1. Ti4MoAl3 [Cm], neutral Mo-on-Al antisite (next to 4 Al, 2 Mo and 6 Ti), 32-atom cell: vdW-DF2 D(E) averaged from about 0.4 eV below to about 0.4 eV above EF 0.907 states/eV per atom
2. La2TiIr4Ge3 [C222]: DFT-HSE06 D(E) averaged from about 0.4 eV below to about 0.4 eV above EF 0.474 states/eV per atom
3. CuNiAl12 [R-3]: DFT-HSE06 D(E) averaged from about 0.4 eV below to about 0.4 eV above EF 0.311 states/eV per atom
4. Y6SbP2S3 [P-1], Se substituting for S (site 2 of 2), 1 in 9: rev-vdW-DF2 D(E) averaged from about 0.4 eV below to about 0.4 eV above EF 0.319 states/eV per atom
5. MgSc3Pt2 [Pmc21]: HSE03 D(E) averaged from about 0.4 eV below to about 0.4 eV above EF 0.703 states/eV per atom
6. tetragonal Ca3Ni4Si4N3 [#139]: DFT-r2SCAN D(E) averaged from about 0.4 eV below to about 0.4 eV above EF 0.257 states/eV per atom
7. SnGe7 [Pm], neutral Sn vacancy (site 1 of 2), 32-atom cell: GFN1-xTB (tight binding) D(E) averaged from about 0.4 eV below to about 0.4 eV above EF 0.248 states/eV per atom
8. ZrTiNbN3 [C2/c], neutral Nb-on-Zr antisite, 36-atom cell: DFT-PBEsol D(E) averaged from about 0.4 eV below to about 0.4 eV above EF 0.407 states/eV per atom
9. monoclinic Sc4ZnS2 [#11], Cl_S center, substitution level 1/8: SG4 D(E) averaged from about 0.4 eV below to about 0.4 eV above EF 0.688 states/eV per atom
10. Sc2Hf2Ir3 [R-3m], Ag substituting for Ir (11-fold site), 1 in 21: DFT (LDA) D(E) averaged from about 0.4 eV below to about 0.4 eV above EF 0.449 states/eV per atom
11. tetragonal Mn2FeB2 [#127], S_B center, 25% S-doped: DFT (LDA) D(E) averaged from about 0.4 eV below to about 0.4 eV above EF 0.657 states/eV per atom, spin polarization near the Fermi level 9.12 %, total spin magnetic moment of the cell 14.01 Bohr magnetons, highest spin moment of any atom 2.832 Bohr magnetons
12. tetragonal Mg2YPt9 [#123], Ag_Mg center, substitution level 1/4: AM05 D(E) averaged from about 0.4 eV below to about 0.4 eV above EF 0.818 states/eV per atom